Computed values

According to r2SCAN with HSE06 band edges, Cr_Al in α-alumina (R-3c, rhombohedral) (remark: further charges may be stable) has an unpaired electron number in the q = +2 state of 1, an unpaired electron number in the q = +1 state of 2, an unpaired electron number in the q = 0 state of 3, an unpaired electron number in the q = -1 state of 4 and an unpaired electron number in the q = -2 state of 5.
At the r2SCAN with HSE06 band edges level, Ga on La's site in NaLaGa4S8 (Fddd) (site 8b at 0.12 0.12 0.62) (remark: further charges may be stable) shows an unpaired electron number in the q = +4 state of 0.00, an unpaired electron number in the q = +2 state of 0.00, an unpaired electron number in the q = 0 state of 0.00, an unpaired electron number in the q = -1 state of 1 and an unpaired electron number in the q = -2 state of 0.00.
At the r2SCAN with HSE06 band edges level, Al_Si in Ge1 N4 Si1 Zn2 (P21, monoclinic) (remark: further charges may be stable) shows an unpaired electron number in the q = 0 state of 1 and an unpaired electron number in the q = -1 state of 0.00.
According to r2SCAN with HSE06 band edges, N_O in Al1 Ba1 F1 O4 Sr2 (I4/mcm, tetragonal) has an unpaired electron number in the q = +3 state of 2, an unpaired electron number in the q = +2 state of 1, an unpaired electron number in the q = +1 state of 0.00, an unpaired electron number in the q = 0 state of 1 and an unpaired electron number in the q = -1 state of 0.00.
According to r2SCAN with HSE06 band edges, C on O's site in cotunnite HfO2 (Pnma) (site 4c at 0.48 0.25 0.84) (remark: further charges may be stable) has an unpaired electron number in the q = +4 state of 0.00, an unpaired electron number in the q = +2 state of 0.00, an unpaired electron number in the q = -1 state of 1 and an unpaired electron number in the q = -2 state of 0.00.
According to r2SCAN with HSE06 band edges, La on Ca's site in Ca9CdO10 (C2/m) (site 4h at 0 0.3 0.5) (remark: further charges may be stable) has an unpaired electron number in the q = +1 state of 0.00 and an unpaired electron number in the q = 0 state of 1.
At the r2SCAN+rVV10 with HSE06 band edges level, Mg vacancy in MgCdSe2 (P3m1) shows an unpaired electron number in the q = +2 state of 0.00, an unpaired electron number in the q = -1 state of 1 and an unpaired electron number in the q = -2 state of 0.00.
According to r2SCAN with HSE06 band edges, Ag_Zn in Ag2 F8 Zn3 (C2/m, monoclinic) (Wyck. 4h, x/a = 0, y/b = 0.26, z/c = 0.5) has an unpaired electron number in the q = +1 state of 2, an unpaired electron number in the q = 0 state of 1 and an unpaired electron number in the q = -1 state of 0.00.
At the r2SCAN with HSE06 band edges level, v_Ge in Co1 Ge1 Te1 (Pbca, orthorhombic) (remark: further charges may be stable) shows an unpaired electron number in the q = -1 state of 3.
According to r2SCAN with HSE06 band edges, P_N in ZnCN2 (zinc cyanamide) (I-42d, tetragonal) (remark: further charges may be stable) has an unpaired electron number in the q = +1 state of 1 and an unpaired electron number in the q = 0 state of 0.00.
According to r2SCAN+rVV10 with HSE06 band edges, Mg_Sn in chalcopyrite MgSnAs2 has an unpaired electron number in the q = 0 state of 0.00, an unpaired electron number in the q = -1 state of 1 and an unpaired electron number in the q = -2 state of 0.00.
According to r2SCAN+rVV10 with HSE06 band edges, Li on Mg's site in MgCdTe2 (Pmc21) has an unpaired electron number in the q = +1 state of 0.00, an unpaired electron number in the q = 0 state of 1 and an unpaired electron number in the q = -1 state of 0.00.